Relaxed structures from a DFT study of interstitial H near the interface of GeO2 on Ge(110)

They can include metastable forms and reference structures, such as a clean host or a free molecule. Learned potentials proposed many of the starting structures, and made any amorphous part.

A periodic cell (Ge127H5O71, charge -1), relaxed in r2SCAN:
203
Lattice="11.3532 0 0 0 12.0419 0 -0.2367 0.3268 27.2834" pbc="T T T"
Ge 2.762 2.113 0.686
Ge 8.434 6.157 0.729
Ge 1.335 0.134 0.84
Ge 2.615 6.173 0.769
Ge 2.66 10.079 0.812
Ge 8.363 10.093 0.785
Ge 7.075 0.118 0.911
Ge 8.63 1.962 0.938
Ge 7.24 3.998 0.874
Ge 1.317 4.083 0.87
Ge 1.181 8.143 1.03
Ge 6.988 8.112 1.13
Ge 4.247 2.122 2.689
Ge 4.265 6.171 2.693
Ge 5.554 0.061 2.81
Ge 5.685 4.115 2.798
Ge 9.879 6.091 2.78
Ge 4.204 10.038 2.791
Ge 9.823 10.151 2.79
Ge -0.009 0.053 2.894
Ge 9.986 2.086 2.932
Ge -0.012 4.117 2.922
Ge 11.218 8.137 3.035
Ge 5.714 8.108 3.224
Ge 2.821 2.106 4.739
Ge 7.003 0.109 4.805
Ge 7.033 4.088 4.842
Ge 8.511 6.023 4.821
Ge 2.838 6.1 4.752
Ge 2.809 10.113 4.816
Ge 8.485 10.223 4.826
Ge 1.418 0.076 4.872
Ge 8.46 2.091 4.852
Ge 1.417 4.112 4.889
Ge 1.401 8.102 4.925
Ge 7.402 8.116 5.407
H 8.406 8.121 6.714
Ge 5.627 0.09 6.832
Ge 4.214 2.1 6.792
Ge 9.911 2.092 6.844
Ge 4.204 6.106 6.817
Ge 4.198 10.122 6.841
Ge 9.91 10.138 6.832
Ge -0.016 0.094 6.869
Ge -0.01 4.093 6.89
Ge 5.639 4.108 6.856
Ge 9.916 6.077 6.856
Ge -0.045 8.106 6.891
Ge 5.579 8.115 7.003
Ge 2.802 2.1 8.82
Ge 8.493 2.1 8.842
Ge 2.801 6.11 8.843
Ge 2.781 10.122 8.847
Ge 8.481 10.111 8.844
Ge 7.078 12.13 8.812
Ge 1.391 4.104 8.896
Ge 7.075 4.105 8.855
Ge 8.493 6.114 8.885
Ge 1.371 8.104 8.885
Ge 1.38 12.142 8.877
Ge 7.051 8.104 8.979
Ge 4.231 2.092 10.805
Ge 9.913 2.127 10.847
Ge 5.633 4.103 10.835
Ge 4.246 10.1 10.814
Ge 9.897 10.102 10.847
Ge 5.638 12.121 10.784
Ge -0.034 4.131 10.902
Ge 4.215 6.101 10.866
Ge -0.024 8.113 10.906
Ge -0.054 12.127 10.877
Ge 9.859 6.118 10.951
Ge 5.649 8.1 11.007
Ge 7.161 12.127 12.687
Ge 2.791 2.071 12.791
Ge 8.463 2.133 12.809
Ge 2.91 10.147 12.84
Ge 1.417 12.086 12.839
Ge 1.367 4.078 12.919
Ge 6.949 4.102 12.892
Ge 2.806 6.097 12.886
Ge 1.459 8.139 12.879
Ge 8.495 10.075 12.852
Ge 8.381 6.113 12.978
Ge 6.985 8.147 13.107
Ge 5.865 0.253 14.692
Ge 9.862 1.948 14.804
Ge 4.196 2.028 14.786
Ge -0.027 8.071 14.821
Ge 9.898 10.038 14.839
Ge 4.36 10.367 14.844
Ge -0.052 12.012 14.791
Ge 11.197 4.01 14.876
Ge 5.45 4.136 14.886
Ge 9.905 6.085 14.915
Ge 4.147 6.237 14.961
Ge 5.521 8.254 15.208
O 7.028 0.35 16.087
O 3.087 1.629 16.134
O 6.759 3.963 16.093
H 9.009 10.026 16.083
O 3.132 10.686 16.082
O 3.003 6.202 16.334
O 0.843 4.073 16.358
O 0.81 8.137 16.399
O 0.77 11.949 16.373
O 9.086 6.367 16.491
Ge 8.464 1.231 16.668
Ge 2.464 12.152 16.745
O 6.122 8.162 16.9
H 6.332 11.44 17.219
Ge 2.035 7.295 17.287
O 5.621 10.912 17.644
O 9.221 12.063 17.745
O 11.136 1.924 17.766
Ge 6.914 3.701 17.811
O 8.009 2.365 17.937
Ge 0.246 3.583 17.924
Ge 9.144 5.824 18.148
O 2.952 8.546 18.075
Ge 6.097 9.35 18.217
O 2.733 0.221 18.458
O 10.256 4.536 18.471
O 7.563 5.15 18.529
O 1.298 6.334 18.547
O 5.425 3.202 18.58
Ge 10.413 0.72 18.821
O 7.723 9.3 18.871
O 1.544 3.604 19.076
O 9.483 7.127 19.273
O 0.137 11.517 19.4
O 3.829 5.294 19.457
Ge 2.087 5.172 19.601
O 5.085 9.089 19.62
Ge 3.372 8.879 19.74
Ge 1.821 11.709 19.836
Ge 4.791 3.948 20.026
Ge 8.259 8.122 20.037
O 9.877 1.655 20.181
O 6.912 7.091 20.441
O 2.439 10.188 20.408
O 3.135 7.608 20.899
O 3.663 3.056 20.99
O 6.158 4.357 21.021
O 1.938 0.824 21.132
O 1.497 5.414 21.219
O 7.516 0.693 21.323
O 8.773 8.947 21.497
O 4.672 0.479 21.638
Ge 8.988 1.568 21.657
Ge 6.669 5.89 21.657
Ge 3.336 1.578 21.848
Ge 1.96 6.913 21.976
O 8.653 3.203 22.09
O 0.534 7.901 22.164
O 6.272 10.367 22.21
Ge 6.225 12.119 22.325
O 5.324 6.503 22.6
O 8.075 5.724 22.693
Ge 7.706 9.523 22.781
O 10.014 0.971 22.931
O -0.011 10.527 22.992
O 2.868 1.886 23.5
Ge 8.61 4.243 23.476
O 2.663 6.479 23.512
Ge 0.222 8.906 23.554
O 8.525 10.76 23.674
O 7.213 8.254 23.849
Ge 10.094 11.495 23.753
O 6.373 0.752 23.933
Ge 5.728 7.358 24.058
O 10.188 4.505 24.17
O 4.551 3.902 24.343
O 10.118 8.384 24.408
O 4.433 8.417 24.585
O 7.425 3.734 24.661
O 1.559 8.749 24.699
Ge 3.053 3.088 24.761
O 1.742 4.259 24.807
Ge 2.02 7.061 25.02
H 3.975 12.264 24.985
O 0.187 2.134 25.16
Ge 0.061 3.889 25.256
Ge 5.932 4.45 25.257
O 6.106 6.184 25.282
Ge 5.442 12.182 25.31
O 10.482 11.634 25.435
O 0.417 6.388 25.454
O 5.981 10.519 25.597
Ge 10.418 7.462 25.877
Ge 4.753 9.352 26.048
O 3.233 2.295 26.313
Ge 10.846 1.047 26.367
O 9.04 6.558 26.409
O 3.068 6.748 26.373
O 3.362 10.27 26.567
O 5.921 0.994 26.748
O 9.316 1.846 26.749
H 8.983 10.37 26.812
O 5.719 4.049 26.929
O 11.094 4.239 26.951
O 10.923 8.552 27.145
O 5.388 8.282 27.244

A periodic cell (Ge127H5O71, charge -1), relaxed in r2SCAN:
203
Lattice="11.3532 0 0 0 12.0419 0 -0.2367 0.3268 27.2834" pbc="T T T"
Ge 2.779 2.108 0.693
Ge 8.457 6.116 0.731
Ge 2.613 6.161 0.766
Ge 2.655 10.069 0.806
Ge 8.395 10.114 0.787
Ge 1.344 0.136 0.852
Ge 7.071 0.115 0.909
Ge 8.637 1.949 0.944
Ge 7.234 3.977 0.875
Ge 1.319 4.07 0.883
Ge 1.182 8.129 1.033
Ge 7.046 8.104 1.016
Ge 4.244 2.117 2.714
Ge 4.203 6.086 2.73
Ge 5.58 0.067 2.832
Ge 5.707 4.098 2.823
Ge 9.875 6.09 2.799
Ge 4.159 10.096 2.816
Ge 9.827 10.156 2.812
Ge -0.012 0.06 2.898
Ge 9.977 2.089 2.947
Ge -0.015 4.118 2.932
Ge 5.606 8.09 2.956
Ge 11.211 8.136 3.03
Ge 7.007 0.067 4.845
Ge 2.807 2.11 4.766
Ge 2.868 6.092 4.849
Ge 8.466 6.062 4.831
Ge 2.765 10.094 4.847
Ge 8.452 10.124 4.83
Ge 1.403 0.077 4.878
Ge 8.444 2.075 4.862
Ge 1.411 4.124 4.896
Ge 7.024 4.084 4.892
Ge 1.384 8.068 4.92
Ge 7.085 8.076 4.879
Ge 5.592 0.132 6.846
Ge 4.216 2.153 6.803
Ge 4.369 6.351 6.831
Ge 9.883 10.11 6.842
Ge -0.048 0.081 6.867
Ge 9.889 2.092 6.855
Ge -0.041 4.106 6.882
Ge 5.577 4.194 6.866
Ge 9.884 6.106 6.867
Ge -0.042 8.108 6.907
Ge 4.147 10.182 6.857
Ge 5.97 8.581 6.967
H 6.929 9.924 6.979
Ge 2.77 2.109 8.805
Ge 7.047 4.093 8.841
Ge 2.841 6.114 8.779
Ge 7.065 12.126 8.814
Ge 8.475 2.096 8.857
Ge 1.381 4.138 8.887
Ge 8.496 6.073 8.923
Ge 1.369 8.074 8.908
Ge 2.747 10.111 8.86
Ge 8.487 10.111 8.876
Ge 1.356 12.137 8.881
Ge 7.117 8.077 9.06
Ge 4.211 2.096 10.794
Ge 5.622 4.105 10.833
Ge 4.245 10.101 10.807
Ge 5.63 12.129 10.787
Ge 9.909 2.138 10.852
Ge -0.023 4.134 10.909
Ge 4.188 6.091 10.854
Ge -0.026 8.115 10.924
Ge 9.92 10.12 10.865
Ge -0.049 12.144 10.898
Ge 9.873 6.113 10.976
Ge 5.628 8.082 11.015
Ge 7.156 12.129 12.691
Ge 2.801 2.075 12.801
Ge 8.457 2.135 12.813
Ge 2.914 10.144 12.837
Ge 1.429 12.092 12.848
Ge 1.372 4.076 12.928
Ge 6.938 4.099 12.892
Ge 2.808 6.094 12.893
Ge 1.464 8.136 12.89
Ge 8.499 10.08 12.856
Ge 8.372 6.108 12.984
Ge 6.986 8.15 13.104
Ge 5.868 0.254 14.7
Ge 9.863 1.945 14.804
Ge 4.202 2.031 14.796
Ge -0.029 8.071 14.825
Ge 9.895 10.038 14.847
Ge 4.361 10.369 14.843
Ge -0.049 12.008 14.794
Ge 11.195 4.009 14.878
Ge 5.453 4.139 14.895
Ge 9.903 6.084 14.917
Ge 4.151 6.237 14.966
Ge 5.523 8.257 15.207
O 7.028 0.35 16.098
O 3.084 1.63 16.136
O 6.77 3.972 16.096
H 9.016 10.027 16.1
O 3.131 10.685 16.081
O 3.006 6.206 16.34
O 0.841 4.079 16.361
O 0.802 8.133 16.408
O 0.768 11.948 16.379
O 9.095 6.366 16.5
Ge 8.469 1.23 16.672
Ge 2.464 12.151 16.746
O 6.13 8.169 16.899
H 6.33 11.445 17.228
Ge 2.035 7.297 17.289
O 5.622 10.918 17.66
O 11.142 1.925 17.77
Ge 6.924 3.703 17.811
O 9.223 12.063 17.754
O 8.021 2.37 17.939
Ge 0.252 3.584 17.927
O 2.949 8.551 18.078
Ge 9.154 5.824 18.156
Ge 6.101 9.352 18.219
O 10.268 4.54 18.488
O 7.573 5.149 18.538
O 2.736 12.26 18.459
O 5.434 3.201 18.577
O 1.306 6.337 18.556
Ge 10.418 0.721 18.824
O 7.725 9.302 18.878
O 1.557 3.601 19.071
O 9.489 7.129 19.28
O 0.139 11.516 19.405
O 3.841 5.295 19.459
Ge 2.098 5.168 19.599
O 5.09 9.082 19.622
Ge 3.376 8.878 19.741
Ge 1.825 11.706 19.837
Ge 4.801 3.945 20.023
Ge 8.264 8.123 20.041
O 9.89 1.659 20.188
O 6.92 7.09 20.448
O 2.445 10.188 20.414
O 3.142 7.609 20.905
O 3.671 3.058 20.991
O 6.171 4.347 21.018
O 1.942 0.824 21.131
O 1.51 5.404 21.219
O 7.528 0.685 21.318
O 8.775 8.949 21.503
O 4.678 0.481 21.634
Ge 8.997 1.564 21.659
Ge 6.679 5.88 21.655
Ge 3.34 1.578 21.844
Ge 1.968 6.904 21.974
O 8.652 3.193 22.105
O 0.537 7.884 22.168
O 6.274 10.372 22.215
Ge 6.231 12.124 22.318
O 5.326 6.485 22.593
O 8.079 5.716 22.701
Ge 7.706 9.523 22.786
O 10.019 0.961 22.934
O -0.012 10.512 22.992
O 2.869 1.882 23.497
Ge 8.615 4.238 23.485
O 2.671 6.468 23.513
Ge 0.223 8.892 23.554
O 8.529 10.748 23.691
O 7.204 8.251 23.847
Ge 10.099 11.485 23.755
O 6.38 0.77 23.922
Ge 5.721 7.35 24.046
O 10.196 4.5 24.176
O 4.561 3.887 24.341
O 10.122 8.363 24.409
O 4.42 8.417 24.554
O 7.436 3.737 24.68
O 1.559 8.739 24.703
Ge 3.059 3.08 24.761
O 1.751 4.254 24.812
Ge 2.03 7.052 25.019
H 3.977 12.284 24.974
O 0.195 2.131 25.164
Ge 0.071 3.886 25.261
Ge 5.933 4.448 25.257
O 6.097 6.183 25.276
Ge 5.445 12.199 25.295
O 10.504 11.625 25.434
O 0.431 6.373 25.459
O 5.976 10.53 25.556
Ge 10.429 7.443 25.876
Ge 4.751 9.364 26.004
O 3.238 2.291 26.315
Ge 10.861 1.038 26.368
O 9.058 6.529 26.41
O 3.077 6.746 26.376
O 3.375 10.275 26.57
O 5.921 0.992 26.745
O 9.328 1.826 26.759
H 9.01 10.399 26.81
O 5.71 4.052 26.931
O 11.103 4.231 26.958
O 10.93 8.537 27.142
O 5.422 8.28 27.168

A periodic cell (Ge127H5O71, charge -1), relaxed in r2SCAN:
203
Lattice="11.3532 0 0 0 12.0419 0 -0.2367 0.3268 27.2834" pbc="T T T"
Ge 2.773 2.121 0.698
Ge 8.456 6.131 0.73
Ge 2.63 6.169 0.757
Ge 2.662 10.085 0.803
Ge 8.402 10.122 0.784
Ge 1.341 0.144 0.859
Ge 7.08 0.131 0.894
Ge 8.647 1.965 0.943
Ge 7.238 3.99 0.878
Ge 1.321 4.087 0.883
Ge 1.203 8.135 1.022
Ge 7.049 8.12 1.027
Ge 4.224 2.138 2.724
Ge 4.228 6.105 2.723
Ge 5.568 0.095 2.797
Ge 5.71 4.103 2.825
Ge 9.863 6.103 2.805
Ge 4.164 10.11 2.816
Ge 9.841 10.126 2.804
Ge -0.014 0.051 2.907
Ge 9.999 2.101 2.938
Ge -0.011 4.136 2.932
Ge 5.623 8.118 2.983
Ge 11.233 8.123 3.016
Ge 7.064 0.112 4.744
Ge 2.851 2.111 4.818
Ge 8.463 2.124 4.844
Ge 2.832 6.095 4.804
Ge 8.447 6.114 4.844
Ge 2.768 10.108 4.846
Ge 8.462 10.145 4.817
Ge 1.414 0.099 4.877
Ge 1.415 4.103 4.898
Ge 7.027 4.119 4.893
Ge 1.381 8.091 4.923
Ge 7.042 8.128 4.966
Ge 4.348 1.871 6.806
Ge 4.24 6.068 6.842
Ge 9.88 10.134 6.838
Ge 5.951 11.673 6.848
Ge -0.039 0.093 6.865
Ge 9.889 2.1 6.854
Ge 5.581 4.02 6.869
Ge -0.044 4.114 6.88
Ge 9.882 6.113 6.864
Ge -0.053 8.12 6.907
Ge 4.142 10.042 6.864
H 6.906 10.327 6.866
Ge 5.615 8.083 6.958
Ge 2.807 2.108 8.747
Ge 7.049 4.125 8.843
Ge 2.793 6.105 8.84
Ge 1.362 0.118 8.881
Ge 7.123 0.133 8.913
Ge 8.498 2.147 8.876
Ge 1.372 4.106 8.889
Ge 8.477 6.124 8.903
Ge 1.358 8.094 8.909
Ge 2.741 10.123 8.863
Ge 8.491 10.132 8.881
Ge 7.063 8.124 8.954
Ge 4.187 2.113 10.783
Ge 5.621 4.106 10.834
Ge 4.243 10.119 10.806
Ge 5.617 12.158 10.818
Ge 9.924 2.148 10.868
Ge -0.029 4.15 10.912
Ge 4.208 6.106 10.864
Ge -0.016 8.105 10.939
Ge 9.92 10.091 10.865
Ge -0.059 12.134 10.887
Ge 9.856 6.127 10.966
Ge 5.638 8.11 10.977
Ge 7.156 12.14 12.708
Ge 2.786 2.088 12.794
Ge 8.459 2.146 12.819
Ge 2.915 10.161 12.838
Ge 1.418 12.1 12.843
Ge 1.371 4.098 12.928
Ge 6.937 4.109 12.893
Ge 2.821 6.107 12.901
Ge 1.475 8.145 12.899
Ge 8.495 10.085 12.854
Ge 8.367 6.12 12.98
Ge 6.979 8.16 13.085
Ge 5.87 0.268 14.714
Ge 4.193 2.04 14.787
Ge 9.863 1.955 14.81
Ge -0.029 8.079 14.825
Ge 9.892 10.046 14.844
Ge 4.362 10.384 14.843
Ge -0.053 12.016 14.794
Ge 11.193 4.022 14.878
Ge 5.454 4.143 14.896
Ge 9.899 6.095 14.913
Ge 4.159 6.246 14.975
Ge 5.522 8.271 15.2
O 7.018 0.376 16.121
O 3.076 1.638 16.129
O 6.77 3.959 16.096
H 9.011 10.035 16.096
O 3.136 10.694 16.087
O 3.008 6.214 16.343
O 0.841 4.092 16.36
O 0.797 8.136 16.411
O 0.768 11.948 16.378
O 9.09 6.377 16.495
Ge 8.47 1.243 16.683
Ge 2.462 12.16 16.745
O 6.146 8.191 16.885
H 6.324 11.467 17.244
Ge 2.034 7.304 17.29
O 5.622 10.932 17.678
O 11.147 1.932 17.767
Ge 6.925 3.71 17.815
O 9.225 12.074 17.762
Ge 0.251 3.593 17.924
O 8.031 2.385 17.952
Ge 9.152 5.833 18.15
O 2.946 8.561 18.076
Ge 6.108 9.362 18.217
O 2.736 0.235 18.457
O 10.263 4.545 18.479
O 7.567 5.164 18.531
O 5.435 3.207 18.58
O 1.305 6.343 18.556
Ge 10.426 0.731 18.826
O 7.732 9.308 18.878
O 1.554 3.61 19.072
O 9.493 7.135 19.276
O 0.146 11.524 19.407
O 3.84 5.301 19.459
Ge 2.098 5.176 19.599
O 5.096 9.073 19.614
Ge 3.381 8.885 19.737
Ge 1.833 11.716 19.837
Ge 4.802 3.954 20.025
Ge 8.27 8.129 20.04
O 9.907 1.673 20.192
O 2.459 10.2 20.412
O 6.927 7.098 20.453
O 3.144 7.616 20.901
O 3.673 3.067 20.995
O 6.173 4.358 21.018
O 1.949 0.831 21.134
O 1.51 5.413 21.219
O 7.543 0.681 21.3
O 8.786 8.953 21.502
O 4.687 0.489 21.621
Ge 9.003 1.569 21.657
Ge 6.683 5.888 21.659
Ge 3.348 1.585 21.845
Ge 1.972 6.913 21.972
O 8.641 3.193 22.11
O 0.543 7.896 22.169
O 6.284 10.372 22.203
Ge 6.241 12.125 22.298
O 5.332 6.495 22.598
O 8.082 5.72 22.704
Ge 7.715 9.527 22.782
O 10.023 0.969 22.935
O -0.001 10.523 22.997
O 2.884 1.885 23.501
Ge 8.616 4.24 23.489
O 2.679 6.477 23.508
Ge 0.232 8.902 23.556
O 8.536 10.754 23.686
O 7.213 8.259 23.848
Ge 10.104 11.493 23.755
O 6.398 0.77 23.901
Ge 5.729 7.361 24.05
O 10.2 4.5 24.174
O 4.565 3.896 24.347
O 10.129 8.374 24.41
O 4.431 8.429 24.563
O 7.439 3.747 24.69
O 1.568 8.744 24.705
Ge 3.064 3.085 24.765
O 1.756 4.259 24.808
Ge 2.037 7.055 25.016
H 3.999 12.296 24.97
O 0.205 2.137 25.169
Ge 0.076 3.892 25.261
Ge 5.936 4.459 25.265
O 6.101 6.195 25.284
Ge 5.469 12.208 25.28
O 10.503 11.634 25.436
O 0.436 6.38 25.454
O 5.99 10.538 25.563
Ge 10.436 7.451 25.876
Ge 4.757 9.38 26.012
O 3.239 2.299 26.321
Ge 10.864 1.045 26.37
O 9.061 6.543 26.411
O 3.09 6.739 26.366
O 3.381 10.298 26.565
O 5.971 1.018 26.71
O 9.334 1.843 26.756
H 9.007 10.403 26.8
O 5.71 4.066 26.939
O 11.107 4.247 26.955
O 10.942 8.543 27.141
O 5.404 8.305 27.2

A periodic cell (Ge127H5O71, net moment 1 μB), relaxed in r2SCAN:
203
Lattice="11.3532 0 0 0 12.0419 0 -0.2367 0.3268 27.2834" pbc="T T T"
O 5.631 7.981 0.013
Ge 2.784 2.111 0.672
Ge 8.472 6.119 0.713
Ge 1.35 0.141 0.84
Ge 2.622 6.176 0.766
Ge 2.66 10.075 0.812
Ge 8.397 10.131 0.769
Ge 7.074 0.129 0.902
Ge 8.647 1.957 0.935
Ge 7.243 3.983 0.863
Ge 1.333 4.074 0.869
Ge 1.185 8.139 1.036
Ge 7.083 8.113 1.069
Ge 4.244 2.124 2.692
Ge 4.242 6.115 2.72
Ge 5.575 0.078 2.816
Ge 5.706 4.1 2.803
Ge 9.894 6.089 2.775
Ge 4.178 10.094 2.818
Ge 9.837 10.161 2.786
Ge 0.004 0.062 2.894
Ge 9.991 2.089 2.935
Ge 0 4.114 2.919
Ge 11.219 8.142 3.034
Ge 5.657 8.115 3.054
Ge 2.822 2.105 4.747
Ge 7.003 0.112 4.82
Ge 8.5 6.029 4.802
Ge 2.823 6.1 4.78
Ge 2.796 10.112 4.848
Ge 8.481 10.217 4.812
Ge 1.414 0.081 4.879
Ge 8.466 2.092 4.857
Ge 1.411 4.107 4.894
Ge 7.032 4.083 4.857
Ge 1.387 8.103 4.93
Ge 7.234 8.116 5.17
H 8.183 8.102 6.531
Ge 5.623 0.096 6.842
Ge 4.204 2.1 6.801
Ge 4.193 6.094 6.835
Ge 9.894 6.083 6.848
Ge 9.896 10.144 6.825
Ge -0.025 0.098 6.871
Ge 9.901 2.096 6.855
Ge -0.024 4.099 6.89
Ge 5.633 4.103 6.867
Ge 11.291 8.109 6.895
Ge 4.191 10.134 6.86
Ge 5.558 8.113 6.994
Ge 2.785 2.099 8.824
Ge 8.468 10.108 8.839
Ge 7.069 12.13 8.821
Ge 8.485 2.098 8.853
Ge 1.373 4.107 8.9
Ge 7.064 4.101 8.865
Ge 2.785 6.112 8.856
Ge 8.478 6.112 8.884
Ge 1.352 8.103 8.893
Ge 2.768 10.118 8.861
Ge 1.365 12.137 8.884
Ge 7.034 8.101 8.969
Ge 4.217 2.09 10.808
Ge 5.621 4.101 10.842
Ge 4.235 10.1 10.824
Ge 9.885 10.096 10.847
Ge 5.627 12.12 10.792
Ge 9.903 2.126 10.857
Ge -0.048 4.132 10.908
Ge 4.204 6.1 10.874
Ge -0.033 8.112 10.919
Ge -0.067 12.123 10.885
Ge 9.848 6.121 10.953
Ge 5.636 8.099 11.005
Ge 7.151 12.127 12.695
Ge 2.778 2.068 12.795
Ge 8.453 2.131 12.818
Ge 1.409 12.079 12.846
Ge 1.358 4.078 12.923
Ge 6.938 4.1 12.899
Ge 2.796 6.096 12.892
Ge 1.453 8.14 12.89
Ge 2.909 10.143 12.854
Ge 8.484 10.074 12.854
Ge 8.371 6.11 12.98
Ge 6.976 8.143 13.105
Ge 5.859 0.257 14.702
Ge 9.856 1.947 14.81
Ge 4.183 2.026 14.791
Ge -0.034 8.071 14.832
Ge 9.888 10.037 14.841
Ge -0.063 12.01 14.797
Ge 11.19 4.008 14.882
Ge 5.441 4.133 14.896
Ge 9.9 6.083 14.917
Ge 4.362 10.366 14.862
Ge 4.136 6.23 14.967
Ge 5.511 8.244 15.214
O 7.021 0.367 16.093
O 3.069 1.625 16.131
O 6.753 3.959 16.095
H 8.99 10.026 16.079
O 3.108 10.683 16.07
O 2.983 6.198 16.329
O 0.839 4.074 16.36
O 0.801 8.137 16.409
O 0.755 11.944 16.379
O 9.076 6.364 16.486
Ge 8.463 1.237 16.677
Ge 2.451 12.148 16.749
O 6.122 8.133 16.899
H 6.333 11.425 17.209
Ge 2.029 7.293 17.294
O 5.611 10.876 17.584
O 11.134 1.925 17.764
Ge 6.914 3.705 17.814
O 9.217 12.066 17.751
O 8.019 2.378 17.941
Ge 0.242 3.584 17.927
Ge 9.141 5.828 18.147
O 2.963 8.537 18.073
Ge 6.097 9.333 18.206
O 10.252 4.539 18.469
O 7.557 5.158 18.529
O 2.732 12.255 18.459
O 5.429 3.198 18.584
O 1.297 6.336 18.559
Ge 10.414 0.722 18.823
O 7.721 9.302 18.862
O 1.539 3.603 19.081
O 9.484 7.132 19.267
O 0.135 11.518 19.404
O 3.831 5.292 19.453
Ge 2.09 5.168 19.605
O 5.09 9.1 19.616
Ge 3.378 8.878 19.738
Ge 1.821 11.703 19.839
Ge 4.795 3.95 20.026
Ge 8.263 8.129 20.031
O 9.887 1.663 20.184
O 6.916 7.101 20.447
O 2.435 10.18 20.408
O 3.159 7.609 20.905
O 3.668 3.058 20.993
O 6.162 4.36 21.023
O 1.946 0.819 21.135
O 1.518 5.41 21.23
O 7.532 0.689 21.328
O 8.781 8.953 21.491
O 4.685 0.481 21.637
Ge 9 1.572 21.66
Ge 6.679 5.892 21.655
Ge 3.345 1.576 21.842
Ge 1.985 6.91 21.978
O 8.658 3.204 22.101
O 0.558 7.896 22.173
O 6.28 10.367 22.222
Ge 6.235 12.12 22.323
O 5.339 6.502 22.61
O 8.081 5.728 22.699
Ge 7.72 9.526 22.779
O 10.026 0.976 22.937
O 0.009 10.529 22.988
O 2.886 1.881 23.5
Ge 8.624 4.25 23.479
O 2.69 6.484 23.52
Ge 0.247 8.911 23.551
O 8.544 10.754 23.68
Ge 10.111 11.495 23.744
O 6.385 0.747 23.936
O 7.23 8.264 23.861
Ge 5.751 7.361 24.06
O 10.204 4.516 24.176
O 4.569 3.908 24.339
O 10.143 8.384 24.408
O 4.455 8.416 24.608
O 7.448 3.748 24.68
O 1.575 8.757 24.711
Ge 3.071 3.09 24.751
O 1.762 4.261 24.814
Ge 2.048 7.072 25.022
H 3.984 12.239 24.983
O 0.206 2.138 25.163
Ge 0.079 3.894 25.252
Ge 5.946 4.459 25.253
O 6.115 6.195 25.299
Ge 5.452 12.178 25.306
O 10.506 11.63 25.43
O 0.451 6.391 25.474
O 6.003 10.521 25.631
Ge 10.445 7.461 25.87
Ge 4.772 9.354 26.062
O 3.253 2.295 26.306
Ge 10.867 1.041 26.356
O 9.065 6.55 26.398
O 3.09 6.764 26.388
O 3.38 10.268 26.585
O 5.918 1.001 26.746
O 9.336 1.832 26.756
H 9.013 10.401 26.794
O 5.72 4.053 26.927
O 11.113 4.242 26.953
O 10.928 8.546 27.155
